A neutral Te_{Se} center (site 3 of 6) in NbW3Se6Te2 [Pm] (24-atom cell, μi = μi(pure element)) was studied in DFT (r2SCAN) (remark: doubtful: it includes the strain energy of another functional's geometry), where its defect formation energy equals 0.78 eV. A neutral V_{Ir} center (site 1 of 3) in Hf4Ir3Cu [Pmm2] (32-atom cell, μi = μi(pure element)) was studied in DFT (r2SCAN), where its defect formation energy equals 2.81 eV.